Simulation summary

We ran GGA-PBEsol on Ba$_{2}$Mg$_{4}$CoPt (Pm) and found that its average DOS within approximately ±0.4 eV of the Fermi level is 0.761 states/eV per atom, its spin polarization near E$_{F}$ is -8.86 % and its largest local magnetic moment (spin contribution) is 0.448 μ_B.
When LaGeBi2 (P4/mmm) is calculated with LDA (VWN) (remark: doubtful), the average DOS within approximately ±0.2 eV of the Fermi level is 0.686 states/eV per atom and the mean carrier speed at the Fermi energy is 6.313 10⁵ m/s.
When RuCo$_{2}$IrRh$_{2}$Al$_{6}$ (Pmm2) (Pmm2 configuration, 17% heteroatomic pairs) is calculated with GGA-PBEsol, the net magnetic moment μ is 0.01 μ_B/atom.
When CaLaGaSi (Amm2) is calculated with r²SCAN, the average DOS within approximately ±0.2 eV of the Fermi level is 0.376 states/eV per atom, the mean carrier speed at the Fermi energy is 3.337 10⁵ m/s, the arithmetic mean of the Voigt and Reuss shear moduli is 37.13 GPa, the Hill Young's modulus E$_{H}$ is 91.25 GPa, the ν$_{H}$ is 0.229 and the longitudinal sound velocity v$_{l}$ (polycrystalline) is 4.889 km s⁻¹.
We ran r²SCAN on Sn$_{2}$CrTe$_{2}$F$_{2}$ (P$\bar{4}$m2) (+4.5% equibiaxial strain in (001)) (remark: not the ground state) and found that its net magnetic moment μ is 0.00 μ_B/atom.
Measurements on unstrained BaZrO3 (Pm-3m) find an electronic permittivity of 4. When cubic perovskite BaZrO$_{3}$ (-3% biaxial strain parallel to (110), zero out-of-plane strain) is calculated with r²SCAN, the lowest zone-center optical phonon frequency (negative if imaginary) is 107.8 cm-1, the ⟨ε$_{∞}$⟩ is 4.501 and the directionally averaged long-wavelength refractive index is 2.122.
When BaHgAsF (P4/nmm) is calculated with r²SCAN, the heat of formation is -1.92 eV per atom.
When Ga$_{2}$SnTe (I$\bar{4}$2d) (uniaxial [100] strain of +3%) is calculated with DFT-LDA, the calculated E$_{gap}$ is 0.00 eV.
We ran r²SCAN on LaY5Sc2O12 (P1) (at 3 GPa) and found that its a is 6.563 angstrom, its lattice constant b is 6.563 angstrom, its lattice parameter c is 6.626 angstrom, its density ρ is 5.046 g cm⁻³, its nearest-neighbor distance averaged over all atoms is 2.151 angstrom and its minimum first-shell coordination distance d$_{min}$ of Y is 2.202 angstrom.
We ran HSE on CoRhAs2 (Pmc21) and found that its calculated E$_{gap}$ is 0.00 eV.
We ran GGA-PBEsol on TiTa$_{4}$Fe$_{5}$ (P4/mmm) (remark: without LO-TO splitting) and found that its highest-frequency Γ mode without LO–TO splitting is 288 cm-1.
When K$_{2}$ZnSnSe$_{4}$ (I$\bar{4}$2m) is calculated with GGA-PBEsol, the heat of formation is -0.82 eV per atom.